DFT results

Crystal	Space group	System	Functional	Remark	Overall reaction energy per atom removed [eV]
amorphous HfO2 surface with an F coverage of 6.7 nm⁻²	-	reaction Hf* + 4 F* + 4 Si(CH3)3(OCH3)(g) → Hf vacancy + Hf(OCH3)4(g) + 4 SiF(CH3)3(g) at a top Hf atom (originally bonded to 5 F and 1 O), 1.19 nm² cell	r2SCAN+rVV10	this method missed its lab check on which materials etch; one patch of a glass that a learned potential made; the surface is metastable, as it has a lower form	4.01
bulk CoCl2	R-3m	etch reaction CoCl2(s) + 2 H2(g) → CoH2(g) + 2 HCl(g)	rev-vdW-DF2//r2SCAN+rVV10	only r2SCAN+rVV10 has a lab check's verdict	5.15
bulk LaF3	P-3c1	etch reaction LaF3(s) + 2 N2H4(g) → LaF3(N2H4)2(g)	rev-vdW-DF2//r2SCAN+rVV10	only r2SCAN+rVV10 has a lab check's verdict	1.99
YF3(s)	Pnma	etch reaction YF3(s) + Hhfac(g) → YF2(hfac)(g) + HF(g)	r2SCAN+rVV10	-	4.01